formula	space group	system	theory	result
Rb4O8ICl3	Imm2	uniaxial strain ∥ [010]: +2%	HLE16	calculated Eg 2.2 eV
Cd2Hg3S5	R3m	-	Stillinger-Weber (force field)	atomic volume 25 Å³ per atom
LiNbRuSi	F-43m	-	PET-OMat-S+D3(BJ) (machine-learned potential)	ΔHf -0.6 eV atom⁻¹
C6H6N2O4S	Cc	-	r2SCAN+D4	ΔHf -0.3 eV atom⁻¹